{"formula": "tantalum metal (Ta)", "sg": "Im3̄m", "case": "Ga substituting for Ta at a ⟨100⟩ edge dislocation, slip vector ⟨100⟩ on (011), line sense along ⟨011⟩, one defect per 9.3 Å of dislocation length", "xc": "GGA-PBEsol", "d_NN(Ga) in the bulk [Å]": 2.85, "Lowdin charge of Ga, bulk [e]": -0.78}